Computed values

Formula, Space group, System, measured, Method, Result
MgZn5S3Te3, P31m, -, -, r²SCAN, calculated density 4.666 g/cm³; ⟨dNN⟩ 2.439 Å; unit-cell parameter a 7.101 Å; cell parameter along the c axis 6.765 Å; average distance from Mg to its 4 nearest neighbors 2.623 Å; average distance from Zn to its 4 nearest neighbors 2.508 Å
manganese disulfide(001) slab, Fd-3m, 4.7-Å-thick slab, -, PBEsol, ⟨dNN⟩ 2.151 Å; distance between the top and bottom atomic planes of the slab 2.831 Å; shortest nearest-neighbor distance 2.124 Å
zinc-blende AlAs, F-43m, "(110) surface, 6.0 Å film", AlAs (F-43m): ionisation energy = 6 eV, HSE06@PBE, IP 5.75 eV
Ga3PAsSb, Cm, -, -, r²SCAN+D3(BJ), hole effective mass mh* harmonically averaged over directions 0.094 m0